Computed values

With HSE06, we obtain for a slab cut parallel to the (010) plane of Ni2PPd (~8 Å thick, indexed on the ordered crystal's axes) a vacuum work function of 4.72 eV.